Calculated properties

Formula & Symmetry & Method & Computed energy band gap [eV] \\
\hline
Al₄InPSb₄ & No. 160 & hybrid DFT (HSE06) & 0.34 \\